{"compound": "LaScTiBiO6", "space_group": "Pm", "system": "at p = 2 GPa", "method": "PBEsol", "volume [Å³/atom]": 13.8}
{"compound": "ScSbSeSTe", "system": "free-standing 2D crystal", "method": "PBE", "hole mass (harmonic mean over directions) [m_e]": 0.226}
{"compound": "La3YTi4O12", "space_group": "Im-3m", "method": "PET-OMat-S (machine-learned potential)", "lowest optical phonon at the zone centre (negative if imaginary) [cm⁻¹]": -188.8}
{"compound": "CrNiSe2", "space_group": "P-3m1", "system": "at 7.5 GPa", "method": "r²SCAN", "density of states within about 0.2 eV of the Fermi level [states/eV per atom]": 0.302, "mean Fermi velocity [10⁵ m/s]": 3.601, "spin polarisation near the Fermi level [%]": 98.30, "largest spin moment on one atom [μB]": 3.049}
{"compound": "In2Ga2Se3Te", "space_group": "P3m1", "method": "PBE+D3(BJ)", "volume [Å³/atom]": 28.3}
{"compound": "FeCo2Ni", "space_group": "P3m1", "system": "with the lattice vectors of IrCo2Ni", "method": "PBE", "density of states within about 0.2 eV of the Fermi level [states/eV per atom]": 0.993, "mean Fermi velocity [10⁵ m/s]": 2.777, "spin polarisation near the Fermi level [%]": -67.22, "largest spin moment on one atom [μB]": 2.657, "Drude plasma energy (mean over directions) [eV]": 5.536, "Drude plasma energy (in the basal plane) [eV]": 5.759}
{"compound": "In3AlP3As", "space_group": "Aem2", "system": "+1% uniaxial deformation along [010], cell otherwise fixed", "method": "PBEsol", "mean distance to the nearest neighbour [Å]": 2.456, "shortest distance from In to its first shell of neighbours [Å]": 2.546, "longest distance from In to its first shell of neighbours [Å]": 2.626}
{"compound": "ordered Ge0.5Si2.5N4", "space_group": "I-4", "system": "+1.5% (001) biaxial strain", "method": "SevenNet-l3i5 (machine-learned potential)", "volume [Å³/atom]": 10.2}
{"compound": "2H-Si0.5Ge0.5", "method": "PBEsol", "elastic Debye temperature [K]": 451.5}
{"compound": "TaWMo2As4", "space_group": "P-6m2", "method": "PBEsol", "density of states within about 0.2 eV of the Fermi level [states/eV per atom]": 1.033}
{"compound": "ordered In0.5Ga0.5Sb", "space_group": "P3m1", "system": "+2% (0001) biaxial strain", "method": "PBEsol", "lowest optical phonon at the zone centre (negative if imaginary) [cm⁻¹]": 31.77}
{"compound": "CuInSSe", "space_group": "Cc", "method": "PBE+U", "electron effective mass [m_e]": 0.05}
{"compound": "KO3Br", "space_group": "R3m", "system": "shear strain of +4.5% between the [0001] and [11-20] directions", "method": "rVV10", "electron effective mass [m_e]": 0.72}
{"compound": "Ni2PbSnO7", "space_group": "Ima2", "method": "PBE+U", "volume [Å³/atom]": 11.6}
{"compound": "ZrSi3", "space_group": "I4/mmm", "method": "LDA", "density of states within about 0.2 eV of the Fermi level [states/eV per atom]": 0.501}
{"compound": "ordered W0.5Mo0.5Se3", "space_group": "Cmmm", "method": "PET-OMAD-S (machine-learned potential)", "volume [Å³/atom]": 31.4}